Calculated properties

| Crystal | Symmetry | Case | Theory | Remark | Result |
|---|---|---|---|---|---|
| Zr4Ti2BSb2 | Amm2 | +2% biaxial strain in the (100) plane | r2SCAN meta-GGA | - | longest Zr bond length in the first coordination shell 3.119 Å; lattice strain perpendicular to the (100) planes -1.876 % |
| ordered Zr2ZnIn0.25Ga0.75 | Immm, No. 71 | (010) in-plane biaxial strain of -1.5% | r2SCAN meta-GGA | - | longest Zr bond length in the first coordination shell 3.117 Å; lattice strain perpendicular to the (010) planes 1.864 % |
| ZrTi4Ir | C2/m | +1.5% biaxial strain in the (001) plane | r2SCAN meta-GGA | - | longest Zr bond length in the first coordination shell 3.262 Å; lattice strain perpendicular to the (001) planes -1.246 % |
| Cs2Cu2ZrTe4 | C222, No. 21 | - | HSE06 hybrid DFT | - | longest Zr bond length in the first coordination shell 2.724 Å |
| HfZr2S3Se3 | Cm, No. 8 | (001) in-plane biaxial strain of +1.6% | r2SCAN+D3(BJ) | - | longest Zr bond length in the first coordination shell 2.706 Å; lattice strain perpendicular to the (001) planes -0.758 % |
| HfZr2PtAu2Al3 | Amm2, No. 38 | (001) in-plane biaxial strain of -4.5% | r2SCAN meta-GGA | - | longest Zr bond length in the first coordination shell 3.698 Å; lattice strain perpendicular to the (001) planes 4.775 % |
| BaAl2ZrO6 | P21/c, No. 14 | (001) in-plane biaxial strain of +1.2% | r2SCAN meta-GGA | - | longest Zr bond length in the first coordination shell 2.306 Å; lattice strain perpendicular to the (001) planes -1.200 % |
| ZrMoSi | Pnma, No. 62 | (100) in-plane biaxial strain of +2% | r2SCAN meta-GGA | - | longest Zr bond length in the first coordination shell 3.146 Å; lattice strain perpendicular to the (100) planes -1.621 % |
| Zr3NiO | Cmcm | - | r2SCAN meta-GGA | - | longest Zr bond length in the first coordination shell 2.312 Å |
| ordered Zr0.5Ti0.5Se2 | P2/m, No. 10 | (001) in-plane biaxial strain of -2% | r2SCAN+D3(BJ) | - | longest Zr bond length in the first coordination shell 2.671 Å; lattice strain perpendicular to the (001) planes 0.632 % |
| Sc2HfZr2Co2 | P1 | +2% uniaxial strain along [100] | r2SCAN meta-GGA | - | longest Zr bond length in the first coordination shell 2.778 Å; mean transverse strain ε_trans -0.652 % |
| ordered Hf0.125Zr0.875 | Immm, No. 71 | (100) in-plane biaxial strain of +1.2% | r2SCAN meta-GGA | - | longest Zr bond length in the first coordination shell 3.381 Å; lattice strain perpendicular to the (100) planes -0.549 % |
| ZrTi2MoZn2 | Cmmm, No. 65 | - | r2SCAN meta-GGA | - | longest Zr bond length in the first coordination shell 3.297 Å |
| ZrTa2SnSe8 | P2/m, No. 10 | under uniaxial strain of -1% in the [010] direction | r2SCAN+rVV10 | - | longest Zr bond length in the first coordination shell 2.689 Å; mean transverse strain ε_trans 0.216 % |
| Zr5VC6 | C2/m, No. 12 | (001) in-plane biaxial strain of -1.5% | r2SCAN meta-GGA | - | longest Zr bond length in the first coordination shell 2.375 Å; lattice strain perpendicular to the (001) planes 0.782 % |
| ordered Hf0.25Zr0.75S0.75Se1.25 | Cm, No. 8 | at a pressure of 2 GPa | r2SCAN+D3(BJ) | - | longest Zr bond length in the first coordination shell 2.682 Å; relative change in volume ΔV/V_0 -5.238 % |
| Zr3AlN | Cmcm | +3% uniaxial strain along [001] | r2SCAN meta-GGA | - | longest Zr bond length in the first coordination shell 2.364 Å; mean transverse strain ε_trans -0.755 % |
| ordered Zr0.5Ti1.5B | P-1, No. 2 | (100) in-plane biaxial strain of -1.5% | r2SCAN meta-GGA | - | longest Zr bond length in the first coordination shell 2.512 Å; lattice strain perpendicular to the (100) planes 0.677 % |
| ZrSnPt2Se8 | P1 | - | r2SCAN+rVV10 | - | longest Zr bond length in the first coordination shell 2.808 Å |
| Zr2TiPtSe8 | P2/m, No. 10 | at a pressure of 3 GPa | r2SCAN+D3(BJ) | - | longest Zr bond length in the first coordination shell 2.671 Å; relative change in volume ΔV/V_0 -7.012 % |
| ZrTa6C7 | C2/m, No. 12 | (001) in-plane biaxial strain of +3% | r2SCAN meta-GGA | - | longest Zr bond length in the first coordination shell 2.358 Å; lattice strain perpendicular to the (001) planes -1.772 % |
| Zr4InBi | Cmmm, No. 65 | (100) in-plane biaxial strain of +1% | r2SCAN meta-GGA | - | longest Zr bond length in the first coordination shell 3.356 Å; lattice strain perpendicular to the (100) planes -0.736 % |
| ZrPdSi | Pnma, No. 62 | (001) in-plane biaxial strain of +3% | r2SCAN meta-GGA | - | longest Zr bond length in the first coordination shell 3.559 Å; lattice strain perpendicular to the (001) planes -1.956 % |
| zirconium triselenide | Cmcm, No. 63 | (010) in-plane biaxial strain of -2% | r2SCAN+D3(BJ) | - | longest Zr bond length in the first coordination shell 2.836 Å; lattice strain perpendicular to the (010) planes 0.944 % |
| Ba3ZrTi2O9 | Amm2, No. 38 | at a pressure of 3 GPa | r2SCAN meta-GGA | - | longest Zr bond length in the first coordination shell 2.101 Å; relative change in volume ΔV/V_0 -1.676 % |
| ZrMnPt2 | Pmmm, No. 47 | (001) in-plane biaxial strain of +1% | DFT (PBEsol) | not the ground state | longest Zr bond length in the first coordination shell 2.834 Å; lattice strain perpendicular to the (001) planes -0.925 % |
| Zr4HfTaMo2C8 | C2/m, No. 12 | (001) in-plane biaxial strain of -2% | r2SCAN meta-GGA | - | longest Zr bond length in the first coordination shell 2.317 Å; lattice strain perpendicular to the (001) planes 1.236 % |
| lead zirconate | Amm2, No. 38 | under uniaxial strain of +0.75% in the [001] direction | HSE06 hybrid DFT | - | longest Zr bond length in the first coordination shell 2.230 Å; mean transverse strain ε_trans -0.175 % |
| Hf4ZrTiS2Se10 | P1 | +3% biaxial strain in the (001) plane | r2SCAN+D3(BJ) | - | longest Zr bond length in the first coordination shell 2.708 Å; lattice strain perpendicular to the (001) planes -1.354 % |
| strontium zirconate | Cmcm, No. 63 | at a pressure of 2.5 GPa | r2SCAN meta-GGA | - | longest Zr bond length in the first coordination shell 2.092 Å; relative change in volume ΔV/V_0 -1.495 % |
| ZrCoGe | Pnma, No. 62 | (001) in-plane biaxial strain of +0.5% | r2SCAN meta-GGA | - | longest Zr bond length in the first coordination shell 3.490 Å; lattice strain perpendicular to the (001) planes -0.429 % |